Calculated properties

At the DFT-PBEsol level, a Cd_Zn center in L12 NbZn3 (substitution level 1/24) shows a density of electronic states g(E) within roughly 0.4 eV on either side of the Fermi level of 0.360 states/eV per atom. According to TPSS, rhombohedral C1 Ge1 Si1 Sn1 (space group R3m, rhombohedral) has a density of electronic states g(E) within roughly 0.4 eV on either side of the Fermi level of 0.060 states/eV per atom.